DFT results

Ru5Rh3 (space group Pmm2) by r²SCAN => average volume per atom 13.6 Å³ per atom
BaMn3(BO3)4 (space group R32) by r²SCAN+U => average volume per atom 10.4 Å³ per atom
Ca2NiPtN (space group P4/mmm) by r²SCAN => average volume per atom 17.3 Å³ per atom
Ni3Pt (space group P63/mmc) by r²SCAN => average volume per atom 11.9 Å³ per atom
Rh3AgIn4 (space group R-3m) by r²SCAN => average volume per atom 17.1 Å³ per atom
ScFe3Co8Ga4 (space group R-3m) by r²SCAN => average volume per atom 11.8 Å³ per atom
K2SrPaTe4 (space group P2/m) by r²SCAN+rVV10 => average volume per atom 37.6 Å³ per atom
SrCu (space group Pnma) by r²SCAN => average volume per atom 28.3 Å³ per atom